## Mo3VSe3Te5 [P3m1], neutral V-on-Se antisite (site 1 of 3), 36-atom cell
DFT (LDA) results
density of states within about 0.4 eV of the Fermi level: 0.316 states/eV per atom
spin polarisation near the Fermi level: -2.83 %
net spin moment of the cell: 0.389 μB
largest spin moment on one atom: 0.324 μB

## orthorhombic NbRh [Pmma], gold-on-rhodium substitution (site 1 of 2), 1/12 substitution
DFT (LDA) results
density of states within about 0.4 eV of the Fermi level: 0.866 states/eV per atom